Calculated properties

compound; symmetry; functional; remark; formation energy [eV atom⁻¹]
orthorhombic Zn4Sr3; Immm, No. 71; r2SCAN meta-GGA; -; -0.22
orthorhombic Zn3HgSeTeS2; Pmm2, No. 25; LAK; doubtful: it includes the strain energy of another functional's geometry; -0.67